formula & space group & case & method & result \\
\hline
Fe$_{4}$CoPt$_{2}$Ni & Cm, monoclinic & -2.25% biaxial strain in the (001) plane, other dimensions held & GGA-PBEsol & mean NN distance 2.460 Å; minimum distance from Co to its nearest neighbors 2.406 Å; maximum first-shell bond length around cobalt 2.587 Å \\
HfTe2 & - & sheet & GGA-PBEsol & mean NN distance 2.861 Å; vertical distance between the top and bottom atoms 3.565 Å; unit-cell parameter a 3.876 Å; mean distance between the tellurium site and the 3 closest atoms 2.861 Å \\
Ge$_{3}$C & P3m1, trigonal & +1.5% shear strain between [1-100] and [0001] & GGA-PBEsol & mean NN distance 2.116 Å; minimum distance from Ge to its nearest neighbors 1.981 Å; maximum first-shell bond length around germanium 2.455 Å \\
Sb2AlFeO6 & Pmm2 & on the lattice of Sb2RuFeO6 & GGA-PBEsol & mean NN distance 1.928 Å; mean distance between the aluminum site and the 5 closest atoms 1.890 Å \\
HfZr$_{2}$N$_{3}$ & P2$_{1}$/m, monoclinic & +1.5% uniaxial strain along [100], other dimensions held & GGA-PBE & mean NN distance 2.271 Å; minimum distance from Zr to its nearest neighbors 2.296 Å; maximum first-shell bond length around zirconium 2.346 Å \\
Ni3Ag3Sn2 & P4mm & +1.5% shear strain between [110] and [001] & GGA-PBEsol & mean NN distance 2.640 Å; minimum distance from Sn to its nearest neighbors 2.547 Å; maximum first-shell bond length around tin 3.200 Å \\
WMoSe4 & P-6m2 & -2.25% uniaxial strain along [0001], other dimensions held & PBE+D3(BJ) & mean NN distance 2.528 Å; minimum distance from Mo to its nearest neighbors 2.524 Å; maximum first-shell bond length around molybdenum 2.524 Å \\
ScPt$_{3}$ & Pm$\bar{3}$m, cubic & on the lattice of ScGa3 & GGA-PBE & mean NN distance 2.914 Å; mean distance between the platinum site and the 12 closest atoms 2.914 Å \\
Zr$_{2}$GeSiO$_{8}$ & Cmm2, orthorhombic & on the lattice of Zr2TiSiO8 & GGA-PBE & mean NN distance 1.900 Å; mean distance between the germanium site and the 6 closest atoms 1.966 Å \\
Re$_{2}$N$_{3}$F$_{3}$ & C2, monoclinic & +1.5% uniaxial strain along [001], other dimensions held & GGA-PBEsol & mean NN distance 1.859 Å; minimum distance from F to its nearest neighbors 1.985 Å; maximum first-shell bond length around fluorine 2.074 Å \\
HgZn2Sn3P6 & P-4m2 & +2% biaxial strain in the (110) plane, other dimensions held & GGA-PBE & mean NN distance 2.514 Å; minimum distance from Zn to its nearest neighbors 2.441 Å; maximum first-shell bond length around zinc 2.442 Å \\
Zr$_{2}$VRu$_{3}$Si$_{3}$ & Amm2, orthorhombic & +1.8% shear strain between [100] and [010] & GGA-PBE & mean NN distance 2.520 Å; minimum distance from V to its nearest neighbors 2.554 Å; maximum first-shell bond length around vanadium 3.046 Å \\
ordered Zn$_{0.5}$Cd$_{0.5}$Se & P4mm, tetragonal & on the lattice of SnCdSe2 & rev-vdW-DF2 & mean NN distance 2.659 Å; mean distance between the zinc site and the 4 closest atoms 2.633 Å \\
PbSrZr$_{2}$O$_{6}$ & Amm2, orthorhombic & on the lattice of BaSrZr2O6 & GGA-PBEsol & mean NN distance 2.130 Å; mean distance between the lead site and the 12 closest atoms 2.986 Å \\
ZnSiO$_{3}$ & R$\bar{3}$, rhombohedral & on the lattice of ZnGeO3 & GGA-PBE & mean NN distance 1.896 Å; mean distance between the silicon site and the 6 closest atoms 1.865 Å \\
VSi & Cmmm, orthorhombic & on the lattice of TiSi & GGA-PBE & mean NN distance 2.640 Å; mean distance between the vanadium site and the 12 closest atoms 2.752 Å \\